compound; system; functional; remark; result
gallium-doped ZrO2 in the polar Pca2_1 phase, Ga on 6.25% of cation sites with compensating V_O on 1.56% of O sites; ε = 0% (biaxial), (111) film, Zr30Ga2O63 SQS supercell, uniform P reversal, oxygen moving across the cation planes via a Pbcm structure; r2SCAN+rVV10; not checked against measurements; "switching barrier Eb 127.6 meV per formula unit; energy of the switched state relative to the initial state, with the dopant sites unchanged 9.9 meV per formula unit; ferroelectric polarization Ps along c, half of the total reversal 2P_s 71.7 μC/cm²; Ps along the film normal 41.8 μC/cm²"
polar orthorhombic (Pca21) ZrO2 with Nd on 6.25% of the cation sites and compensating vacancies on 1.56% of the O sites; (111) film at -2% biaxial strain, one quasi-random Zr30Nd2O63 cell, uniform polarization reversal through the tetragonal structure; r2SCAN+rVV10; not checked against measurements; "switching barrier Eb 40.5 meV per formula unit; energy of the switched state relative to the initial state, with the dopant sites unchanged 35.8 meV per formula unit; ferroelectric polarization Ps along c, half of the total reversal 2P_s 46.7 μC/cm²; Ps along the film normal 27.9 μC/cm²"
wurtzite-structure GaN containing 4.17 at.% beryllium and 4.17 at.% silicon relative to total cations; zero stress, one Ga44Be2Si2N48 SQS supercell, coherent switching path through the planar layered-hexagonal structure; GGA-PBEsol; not checked against measurements; "switching barrier Eb 459.7 meV per formula unit; energy of the switched state relative to the initial state, with the dopant sites unchanged -1.2 meV per formula unit; ferroelectric polarization Ps along c, half of the total reversal 2P_s 135.7 μC/cm²"
cation–anion codoped Pca2₁ Hf0.5Zr0.5O2 (Al on 6.25% of cation sites, H on 3.12% of anion sites); stress-free, one Hf15Zr15Al2O62H2 SQS, homogeneous ferroelectric reversal, oxygen shifting across the cation planes via the Pbcm phase; HSE06 on r2SCAN+rVV10 geometries; not checked against measurements; switching barrier Eb 189.9 meV per formula unit